Computed values

At the DFT (r2SCAN) level, t-Hf$_{0.5}$Zr$_{0.5}$O$_{2}$:Mg (P42/nmc) with 6.25% Mg on the cation sublattice and 3.12% charge-compensating V_O on the O sublattice (Hf$_{15}$Zr$_{15}$Mg$_{2}$O$_{62}$ SQS supercell, one configuration, matched to the polar phase's (111) plane at 0% biaxial strain, own lowest-energy orientation) (remark: not checked against measurements; the tetragonal cell is distorted, and is tetragonal only on average) shows a mean optical dielectric constant of 4.75.
At the r2SCAN+rVV10 level, monoclinic (P21/c) Hf$_{0.5}$Zr$_{0.5}$O$_{2}$ with Y on 3.12% and Sc on 3.12% of cation sites and compensating vacancies on 1.56% of O sites (σ = 0, single SQS configuration, Hf$_{15}$Zr$_{15}$YScO$_{63}$) (remark: not checked against measurements) shows a mean optical dielectric constant of 4.68.
According to DFT (r2SCAN), tetragonal (P42/nmc) ZrO2 with Te on 3.12% of the cation sites (stress-free, one quasi-random Zr31TeO64 cell) (remark: not checked against measurements) has a mean optical dielectric constant of 5.13.
According to hybrid DFT (HSE06), germanium-doped Hf$_{0.25}$Zr$_{0.75}$O$_{2}$ in the polar Pca2_1 phase, Ge on 6.25% of cation sites (σ = 0, single SQS configuration, Zr$_{23}$Hf$_{7}$Ge$_{2}$O$_{64}$) (remark: not checked against measurements) has a mean optical dielectric constant of 4.57.
At the hybrid DFT (HSE06) level, monoclinic (P21/c) Hf0.5Zr0.5O2 with Al on 6.25% of the cation sites and compensating vacancies on 1.56% of the O sites (stress-free, one quasi-random Hf15Zr15Al2O63 cell) (remark: not checked against measurements) shows a mean optical dielectric constant of 4.29.
According to hybrid DFT (HSE06), t-ZrO$_{2}$:Yb (P42/nmc) with 18.8% Yb on the cation sublattice and 4.69% charge-compensating V_O on the O sublattice (σ = 0, single SQS configuration, Zr$_{26}$Yb$_{6}$O$_{61}$) (remark: not checked against measurements; the tetragonal cell is distorted, and is tetragonal only on average; nearer to cubic than to tetragonal) has a mean optical dielectric constant of 4.51.
At the DFT (r2SCAN) level, t-ZrO$_{2}$:Lu (P42/nmc) with 6.25% Lu on the cation sublattice and 1.56% charge-compensating V_O on the O sublattice (σ = 0, single SQS configuration, Zr$_{30}$Lu$_{2}$O$_{63}$) (remark: not checked against measurements) shows a mean optical dielectric constant of 5.01.
According to DFT (LDA), t-Hf$_{0.5}$Zr$_{0.5}$O$_{2}$:Sc (P42/nmc) with 6.25% Sc on the cation sublattice and 1.56% charge-compensating V_O on the O sublattice (Hf$_{15}$Zr$_{15}$Sc$_{2}$O$_{63}$ SQS supercell, one configuration, matched to the polar phase's (001) plane at -1% biaxial strain, own lowest-energy orientation) (remark: not checked against measurements) has a mean optical dielectric constant of 5.36.